{"formula": "Ta3Nb4Ru", "sg": "P4/mmm", "xc": "r2SCAN", "per-atom electron population of the occupied Ta(5d) states": 3.9, "centroid of the occupied Ta 5d PDOS (E_F = 0) [eV]": -1.75, "per-atom electron population of the occupied Nb(4d) states": 4.2, "centroid of the occupied Nb 4d PDOS (E_F = 0) [eV]": -2.04, "per-atom electron population of the occupied Ru(4d) states": 7.3, "centroid of the occupied Ru 4d PDOS (E_F = 0) [eV]": -2.97}